Calculated properties

## Ca-Au-Al compound CaAuAl in Pnma, neutral Ca antisite on the Au site (Ca_Au), 24-atom simulation cell
rev-vdW-DF2 results
D(E) averaged from about 0.4 eV below to about 0.4 eV above E_F: 0.489 states/eV per atom

## Ba-Ag-Zn-Pb compound BaAgZn2Pb in Imm2
MS1 results
D(E) averaged from about 0.4 eV below to about 0.4 eV above E_F: 0.463 states/eV per atom

## CdSbP(100) surface in C2, 8.8 Å thin film
MS0 results
computed VBM–CBM gap: 0.9 eV

## magnesium tantalum oxide MgTa2O6 in P4_2/mnm, Cu substitutional on Mg (Cu_Mg), substitution level 1/4
PBEsol+SOC results
net spin magnetisation per cell: 1 μ_B
maximum site-projected spin moment: 0.608 μ_B
maximum on-site orbital magnetic moment (absolute value): 0.082 μ_B